Calculated properties

Within DD-r²SCAN, a boron vacancy defect in cubic BN [No. 216] (μ_tot(q = +1) = 2 μB, μ_tot(q = 0) = 3 μB, q = +1 in a metastable atomic configuration) (remark: may be a broken-symmetry spin state) is found to have an ε(+/0) − Ev of 0.69 eV and a donor ionization energy (+/0) of 5.99 eV.

Within transition-state theory on rev-vdW-DF2//r²SCAN+rVV10, the reaction O-Zr(NEtMe)2(OH)* + H2O → O-Zr(NEtMe)(OH)2* + HNEtMe (co-reactant's ligand exchange; following O-H* + Zr(NEtMe)4 → O-Zr(NEtMe)3* + HNEtMe and then O-Zr(NEtMe)3* + H2O → O-Zr(NEtMe)2(OH)* + HNEtMe; the grafted Zr is bonded to one O and one OH of the surface) on α-cristobalite SiO2(101) surface with 4.9 single silanol groups/nm² (slab area 1.63 nm² per cell) (remark: r2SCAN+rVV10 missed its lab check on barriers) is found to have a base-10 logarithm of the forward reaction rate (s⁻¹ per vacant site) for the gaseous reactant at 1 Torr and 400 °C of 4.6, a log10 of the rate constant (s⁻¹) for reaction from the adsorbed state at 100 °C of 8.5, a log10 of the rate constant (s⁻¹) for reaction from the adsorbed state at 200 °C of 9.2, a log10 of the rate constant (s⁻¹) for reaction from the adsorbed state at 300 °C of 9.6 and a log10 of the rate constant (s⁻¹) for reaction from the adsorbed state at 400 °C of 9.9.

Within optB88-vdW//rev-vdW-DF2, AlH2Cp adsorbed on Al/Cu-terminated θ-CuAl2(101) (remark: the same calculation in rev-vdW-DF2 missed its lab check on binding energies) is found to have a harmonic Gibbs free energy of adsorption at 10 Pa and 200 °C of -0.21 eV, a harmonic Gibbs free energy of adsorption at 10 Pa and 300 °C of 0.05 eV and a harmonic Gibbs free energy of adsorption at 10 Pa and 400 °C of 0.32 eV.

The S primary knock-on atom (PKA) in MoS2 (2H phase, CN = 3 (Mo), 150-atom supercell, T = 0 K, r2SCAN+rVV10 lattice parameters, v₀ ∥ [-0.11 -0.89 1 -0.55], 104° from a bond axis, miss distance 1.1 Å to the S atom 4.7 Å ahead, single MD trajectory, 14.3 eV PKA) was studied in r²SCAN molecular dynamics, where its distance between the recoiling atom and its original site 443.9 fs into the recoil equals 5.08 angstrom.

Within CCSD(T)//ωB97X-D3(BJ), the gas-phase reaction SiHCl3 + (CH3)3CNH2 → SiHCl2NHC(CH3)3 + HCl (remark: the same calculation in ωB97M-V missed its lab check on activation energies) is found to have a singlet TS enthalpy relative to isolated reactants (T = 298 K) of 32.8 kJ mol⁻¹.

The removal of one surface atom as GaCl(g) on initially bare GaAs(110) surface at HCl coverage of 2.2 nm⁻² (1.35 nm^2 surface supercell) was studied in HSE06//r²SCAN+rVV10 (remark: not checked against measurements; an upper bound), where its energy of removal at the most favourable site found, using surface ligands where any are needed equals 2.53 eV.

An In atom (neighbours O at 2.06, 2.09, 2.21, 2.36 and 2.41 Å; H at 1.86 Å; nearest metal Zn at 3.11 Å; 1.86 Å from the defect) at interstitial H (charge -1; as H on metal; nearest metals In at 1.9 Å, In at 2.5 Å, In at 2.5 Å, Zn at 2.5 Å and Ga at 2.7 Å) in amorphous mixed oxide of indium, gallium and zinc in the atomic proportions 2:1:3 was studied in r²SCAN (remark: such values missed their lab check, which had only other elements; a learned potential made the glass; usually not the lowest form at this charge), where its QCC C_Q for In-115 equals 338 MHz and its electric field gradient asymmetry parameter equals 0.51.

Within HSE, a nitrogen–strontium defect pair (N_O–Sr_Zr) in monoclinic ZrO2 [No. 14] (charge +2, spin 1/2, on the O site with 3 Zr at a mean 2.09 Å, about C1 symmetry, nucleus: Sr with 7 O at 2.28 to 3.05 Å, part of the defect, 3.39 Å from the atom with the most spin) (remark: the isotropic part lacks core polarization) is found to have a ⁸⁷Sr principal hyperfine coupling constant of smallest magnitude of -0.18 MHz, an intermediate-magnitude principal value of the ⁸⁷Sr hyperfine tensor of -0.19 MHz and a strontium-87 hyperfine tensor eigenvalue with the largest absolute value of -0.65 MHz.

An O atom (bonded to 2 In and 2 Ga; to 1 In and 2 Ga without the defect; 3.46 Å from the defect) at interstitial H (charge -1; as a hydroxyl; nearest metals Ga at 2.4 Å, Ga at 2.4 Å, Ga at 2.5 Å, In at 2.6 Å and Ga at 3.1 Å) in amorphous InGaO_x (In/Ga = 1/2) was studied in HSE06 on r²SCAN geometries (remark: such values missed their lab check; a learned potential made the glass; metals trap two of the electrons, and in HSE06 such forms are almost never as stable as charge +1; includes a lasting rearrangement of the glass), where its ¹⁷O quadrupole coupling constant (C_Q) equals 3.22 MHz.

An iron–fluorine defect pair (Fe_Ga–F_i) in GaN (spin-polarized, total moment 4 μB at charge state 0 and 5 μB at charge state -1) was studied in HSE06 + one-dimensional multiphonon theory (remark: the same atoms are lower as another defect; from an extrapolated curve; near or past the s-wave limit, so it only shows fast capture; such values missed their lab check badly, and real capture can be far faster), where its direct nonradiative multiphonon hole capture cross section at room temperature, initial charge state -1 equals 8.4e-14 cm², its direct nonradiative multiphonon hole capture cross section at T = 150 K, initial charge state -1 equals 1.4e-13 cm², its direct nonradiative multiphonon hole capture cross section at T = 450 K, initial charge state -1 equals 6.8e-14 cm², its direct multiphonon rate coefficient for hole capture at room temperature into the defect with initial charge q = -1 equals 8.4e-07 cm³/s and its apparent activation energy Eσ for hole capture at charge -1, from the cross-section near 300 K equals -0.01 eV.

An O vacancy (charge 0; 6.3 Å into the amorphous InGaZnO4 from the interface; nearest its centre are Ga at 1.5 Å, In at 1.9 Å and O at 2.6 Å) in a stack of amorphous InGaZnO4 with an amorphous HfO2 overlayer was studied in PBEsol on HSE06 geometries (remark: atoms' shifts narrowly missed their lab check; one small model of the interface; includes a wider rearrangement of the stack), where its defect-induced initial-state O 1s core-level shift for one atom 3.3 Å from the defect center equals -0.08 eV, its defect-induced initial-state Zn 2p core-level shift for one atom 3.3 Å from the defect center equals -0.15 eV, its defect-induced initial-state Zn 2p core-level shift for one atom 3.4 Å from the defect center equals -0.15 eV, its defect-induced initial-state O 1s core-level shift for one atom 3.5 Å from the defect center equals -0.18 eV and its defect-induced initial-state Zn 2p core-level shift for one atom 3.5 Å from the defect center equals -0.14 eV.

The band of the umbrella of CH3 bonded to O (one mode per cell) at the reacting site before the step OMe* → O* + CH3* (earlier: OMe is adsorbed alone) on bare Rh(111) (1.0 nm² cell) was studied in GGA-PBEsol (remark: such values missed their lab check in r2SCAN+rVV10), where its ω_harm equals 1375 1/cm.

dicobalt hexacarbonyl tert-butylacetylene adsorbed on a free monolayer of WS2 (molecular adsorption, coverage 0.72 nm⁻²) was studied in r²SCAN+rVV10 (remark: not checked against measurements), where its electronic adsorption energy ΔE_ads, exothermic negative equals -0.76 eV.

Within HSE, Ta on Al's site in wurtzite AlN [P63mc] (charge -1, spin 3/2, about Cs symmetry, nucleus: Al with 4 N at 1.82 to 1.90 Å, 3.21 Å from the atom with the most spin, mean of 2 alike) (remark: sensitive to the k-mesh) is found to have a ²⁷Al quadrupolar coupling constant of -3.71 MHz, an asymmetry parameter η of 0.73, a net unpaired spin inside the atomic Voronoi polyhedron of 0.023 electrons, a s-orbital spin population in the atom's PAW sphere of 0.006 electrons, a p-projected spin magnetization within the atom's PAW sphere of 0.008 electrons and a d-orbital spin population in the atom's PAW sphere of 0.003 electrons.

A surface Hf atom (bonded to 6 O, and to Br of the adsorbate; 1.8 Å below the adsorbate-free surface's top heavy atom) beside the adsorbed product of the step O-HfBr3* + H2O → O-HfBr2(OH)* + HBr (earlier: HfBr4 binds at O-H and loses Br as HBr) on hydroxyl-covered monoclinic HfO2(-111) with OH densities of 2.3 nm⁻² (terminal) and 2.3 nm⁻² (bridging) (adsorption density 0.76 nm⁻²) was studied in HSE06 ΔSCF on r²SCAN+rVV10 geometries (remark: its lab check passed, but had no case like this; the product may have lower forms; less sure for a transition metal in a compound), where its XPS chemical shift of Hf 4f7/2 from the substrate component equals 0.14 eV.

Within PBEsol on HSE06 geometries, a ruthenium interstitial in corundum (Al2O3) (charge 0, spin 1, about S6 symmetry, nucleus: Al with 6 O at 1.84 to 2.13 Å and 1 Ru at 2.20 Å, 2.2 Å from the atom with the most spin, mean of 2 alike) (remark: the ground state is unsure; the isotropic part lacks core polarization) is found to have an isotropic hyperfine parameter a for ²⁷Al of -22.3 MHz and a ²⁷Al anisotropic hyperfine constant b (A∥ = a + 2b) of 0.88 MHz.